Simulation summary

compound, symmetry, system, functional, remark, result, lab value
"MoS2, doped with 10^18 cm⁻³ P, grown at 635 °C with anion share 0.65", -, -, VASP (PBEsol with hybrid band edges), -, log₁₀ of the free-hole density nh in cm⁻³ 16.47; log₁₀ solid solubility (cm⁻³) 16.97; supersaturation (μ − μ_sat) 0.319 eV, -
Cd₂BeTe₃, Imm2, -, DFT-r2SCAN, -, net magnetic moment μ 0.00 μ_B/atom, -
Ba in 30 nm of Al9Ga11In16N36, -, -, HSE06 multiphonon and radiative capture in SRH statistics, -, log10 of the SRH recombination lifetime -8.26 s, -
BaAg₂GeS₄, I4̄2m, -, r2SCAN+rVV10, -, ρ_calc 4.95 g/cc; energy relative to competing phases -31 meV per atom; cohesive energy of the solid 4.05 eV atom⁻¹, "density = 4.898 g/cm³ (tetragonal, calculated from X-ray cell)"
Cu3Zn2S4, Pm, "element: Cu, temperature: 600, vacancies: 0", "PET-MAD, by classical dynamics", -, "log₁₀ Dtr of Cu in the defect-free crystal at 600 K (uMLIP-MD, value or upper bound) -5.96 cm²/s; activation energy of copper self-diffusion in the pristine crystal from universal-potential molecular dynamics 0.29 eV", -
ballistically displaced Hg in GaSb subjected to −1.1% strain, -, -, VASP (LDA), -, threshold displacement energy (TDE) 6.74 eV; minimum incident electron energy to displace an atom 433 keV; barrier for return to the original site 0.170 eV; relaxation volume ΔV per pair -14.0 Å3, -
CrMoO₆, Pm, -, r2SCAN+U, -, net magnetic moment μ 0.00 μ_B/atom, -
double perovskite Ba₂ScSbO₆, -, "ion: Cu, by: interstitial, directions: 1", "r2SCAN (on a learned potential's structures, which DFT didn't relax again where its forces were small, with any size correction from that potential's own relaxations)", -, migration energy of interstitial copper 0.93 eV, -
GdPd₂Ga₃, P6/mmm, -, DFT-r2SCAN, the magnetic order is undecided, net magnetic moment μ 0.00 μ_B/atom, -
SiH₃(CN) system under study, -, -, our DFT code (PBE-D3), -, E_latt 64.7 kJ mol⁻¹; molar volume Vm 45.5 cm³/mol; mass density (ρ) 1.26 g/cc, -
Hf₂N₂Po, C2/c, (100) face, r2SCAN+rVV10, -, E_surf 0.81 J m-2, -
HgUO₄, Cmmm, -, r2SCAN+rVV10, -, ρ_calc 9.21 g/cc; energy relative to competing phases -2 meV per atom; cohesive energy of the solid 5.34 eV atom⁻¹, -
CaGaGeH, P3m1, (011̄2) face, r2SCAN+rVV10, may be polar, E_surf 1.02 J m-2, -
CaRuSi, P4/nmm, -, DFT-r2SCAN, -, atomic volume 20.0 Å^3/atom, -
Hf₃GeO₈, I4̄2m, -, DFT-r2SCAN, -, hole self-trapping energy 0.49 eV; STH level depth 1.81 eV, -
cubic Cs₂CuSbCl₆, -, -, r2SCAN+rVV10, -, ρ_calc 4.02 g/cc; energy relative to competing phases 17 meV per atom; cohesive energy of the solid 3.20 eV atom⁻¹, -
Ba₂Pt, Cmcm, (111) face, DFT-PBE, -, E_surf 0.30 J m-2, -
B2 LuIr, -, -, DFT-r2SCAN, -, formation energy -1.01 eV atom⁻¹, "formation enthalpy = -171 kJ/mol (298 K, high temperature calorimetry)"
Y₃PdAg₂In₃, P6̄2m, (112̄1) face, RPBE, -, RPBE molecular adsorption energy of N₂ -0.35 eV, -
BCl₃ at a reaction temperature of 100 °C, -, -, "PySCF (B3LYP, small basis)", -, ETS(oxide) 0.41 eV; reaction energy on oxide -0.56 eV; log₁₀ of the selectivity S for oxide -3.69; base-10 logarithm of the exposure in Pa·s needed to coat the hole 3.62, -
V3B4As, P-6m2, -, DFT-r2SCAN, -, weighted surface energy γ̄ (Wulff shape) 1.96 J m-2; particle flatness (Wulff model) 1.48; elongation of the crystal's equilibrium form 1; sphericity Ψ of the equilibrium particle shape 0.91; formation energy of a 5 nm nanoparticle -0.578 eV atom⁻¹, -
Tl₂Zn₃S₄, P4̄m2, (001) face, band alignment in G0W0 (on r2SCAN's bands), -, G0W0 ionization potential 4.79 eV; one-shot GW electron affinity at the most stable facet 2.92 eV, -
thallium magnesium chloride, Pnma, -, r2SCAN+rVV10, -, theoretical bandgap energy 4.75 eV, -
LaAgO₂, R3̄m, -, BEEF-vdW, -, net magnetic moment μ 0.00 μ_B/atom, -